Calculated properties

reaction Ru(chd)(CO)* → Ru(CO)* + chd* on Ru(0001), chd: 1,3-cyclohexadiene; harmonic transition-state theory on rev-vdW-DF2 (remark: this method missed its lab check on barriers; close to its periodic image, so may depend on the cell's size; DFT didn't follow the whole path); log₁₀ of the forward rate constant kf (s⁻¹) at 200 °C 4.7; log₁₀ of the forward rate constant kf (s⁻¹) at 300 °C 6.2; log₁₀ of the forward rate constant kf (s⁻¹) at 400 °C 7.2; log10 of the reverse rate constant in s⁻¹ at 300 °C, per site at unit coverages 6.7
Si(CH3)2(OH)* → Si(CH3)2* + OH* on Mo(110); harmonic transition-state theory on optB88-vdW//rev-vdW-DF2 (remark: the same calculation in rev-vdW-DF2 missed its lab check on barriers); log₁₀ of the forward rate constant kf (s⁻¹) at 200 °C 8.6; log₁₀ of the forward rate constant kf (s⁻¹) at 300 °C 9.5; log₁₀ of the forward rate constant kf (s⁻¹) at 400 °C 10.1; log10 of the reverse rate constant in s⁻¹ at 300 °C, per site at unit coverages 7.5